Simulation summary

[HSE] B-Ta2O5 (space group C2/c), Pt on Ta's site: distance between Pt and its nearest neighbor O in the -1 charge state = 1.94 Å, off-center displacement of Pt (charge state -1) = 0.18 Å, distance between Pt and its nearest neighbor O in the -2 charge state = 1.96 Å, off-center displacement of Pt (charge state -2) = 0.17 Å, distance between Pt and its nearest neighbor O in the -3 charge state = 1.97 Å, off-center displacement of Pt (charge state -3) = 0.26 Å
[HSE] anatase TiO2 (space group I41/amd), Pt on Ti's site: distance between Pt and its nearest neighbor O in the +4 charge state = 1.90 Å, off-center displacement of Pt (charge state +4) = 0.03 Å, distance between Pt and its nearest neighbor O in the +3 charge state = 1.88 Å, off-center displacement of Pt (charge state +3) = 0.03 Å, distance between Pt and its nearest neighbor O in the +2 charge state = 1.86 Å, off-center displacement of Pt (charge state +2) = 0.08 Å